Computed values

rVV10 run on MnFePd6 [Fm-3m], neutral Pd-on-Mn antisite, 32-atom cell, from the pure elements finished: ΔE_f = 0.8 eV
vdW-DF run on W2Mo2Se7Te [P3m1], point defect v_W⁰ (site 2 of 2), supercell size: 36 atoms, reference: pure elements (remark: doubtful: it includes the strain energy of another functional's geometry) finished: ΔE_f = 3.8 eV
r2SCAN run on Cd2AsP3 [C2], neutral P vacancy (next to 2 P), 24-atom cell, from the pure elements finished: ΔE_f = 2.2 eV
PET-OMat-S (machine-learned potential) run on Ga3Al4As7 [Cm], point defect Al_Ga⁰ (site 1 of 3), supercell size: 42 atoms, reference: pure elements finished: ΔE_f = -0.3 eV
rev-vdW-DF2 run on Ti3NbCo8 [P-4m2], point defect v_Ti⁰ (next to 12 Co, 2 Nb and 2 Ti), supercell size: 24 atoms, reference: pure elements (remark: doubtful: it includes the strain energy of another functional's geometry) finished: ΔE_f = 2.7 eV
revTPSS run on monoclinic ZrO2 [P21/c], neutral Zr vacancy, 24-atom cell, Zr-rich (remark: doubtful: it includes the strain energy of another functional's geometry) finished: ΔE_f = 16.2 eV
MACE-MPA-0 (machine-learned potential) run on MgZn3O4 [I-42m], point defect v_Zn⁰ (site 2 of 2), supercell size: 32 atoms, reference: pure elements finished: ΔE_f = 4.5 eV
LDA run on CaBe2Ge2-type CeIr2Si2, point defect v_Si⁰ (4-fold site), supercell size: 30 atoms, reference: pure elements finished: ΔE_f = 2.5 eV
PBE run on CdZnO2 [Cm], point defect v_O⁰ (site 4 of 6), supercell size: 36 atoms, reference: pure elements finished: ΔE_f = 2.8 eV
PBEsol run on InGaAl2Sb4 [I-42m], point defect Ga_Al⁰, supercell size: 32 atoms, reference: pure elements finished: ΔE_f = 0.0 eV
RPBE run on Si [I41/amd], neutral F interstitial, under -0.8% of biaxial strain in the (001) plane, 32-atom cell, from the pure elements (remark: doubtful: it includes the strain energy of another functional's geometry) finished: ΔE_f = -0.7 eV
LDA run on YSc2N3 [P4/mmm], point defect Y_Sc⁰ (site 3 of 3), supercell size: 48 atoms, reference: pure elements finished: ΔE_f = 0.7 eV
SevenNet-l3i5 (machine-learned potential) run on Mg5ZnO6 [Cmmm], point defect v_O⁰ (site 2 of 4), supercell size: 24 atoms, reference: pure elements finished: ΔE_f = 7.1 eV
PBEsol run on In2Al3P5 [Cm], point defect v_P⁰ (site 1 of 3), supercell size: 30 atoms, reference: pure elements finished: ΔE_f = 3.7 eV
PET-MAD-S 1.6 (machine-learned potential) run on B1 lead(II) sulfide, point defect Pb_S⁰, Pb-rich environment, 32 atoms per supercell finished: ΔE_f = 1.7 eV
LDA run on tetragonal Al2SbBi [No. 115], neutral antisite aluminum on the bismuth sublattice, 32-atom host supercell, chemical potentials taken from the elemental phases (remark: doubtful) finished: ΔE_f = 1.7 eV